[DFT (PBEsol)] AlCo2AuO4 in C2/m, #12: mean bond length between the Au site and its 2 nearest neighbours = 2.063 Å
[DFT-LDA] delafossite AlAuO2 in R-3m, #166 (remark: doubtful): mean bond length between the Au site and its 2 nearest neighbours = 2.082 Å
[DFT (PBEsol)] LiAu7O4 in C2/m: mean bond length between the Au site and its 2 nearest neighbours = 2.028 Å
[DFT (PBEsol)] Au2GeO2 in C2/c, #15: mean bond length between the Au site and its 2 nearest neighbours = 2.077 Å